Calculations on RuO3 on Al/Ru-terminated RuAl(110) with rev-vdW-DF2 (remark: some starts fell apart, so it may be short-lived) yield a nearest-neighbour distance from adsorbate Ru to surface Ru of 2.51 Å, a d_min(Ru–Al), adsorbate Ru to surface Al of 2.90 Å, a d_min(O–Al), adsorbate O to surface Al of 1.90 Å, a d_min(O–Ru), adsorbate O to surface Ru of 2.18 Å and a largest Ru-O bond length inside the adsorbate of 2.14 Å.
With rev-vdW-DF2, we obtain for O-precovered Ru(0001) (7.5 O per nm²) with adsorbed RuH2(PF3)4 (surface cell area 1.59 nm²) (remark: an adsorbed state may be short-lived; it may split as it lands) a nearest-neighbour distance from adsorbate Ru to surface Ru of 2.87 Å, a d_min(F–Ru), adsorbate F to surface Ru of 2.23 Å, a d_min(P–Ru), adsorbate P to surface Ru of 2.29 Å, a d_min(H–Ru), adsorbate H to surface Ru of 1.79 Å, a largest Ru-P bond length inside the adsorbate of 2.58 Å and a largest F-P bond length inside the adsorbate of 1.72 Å.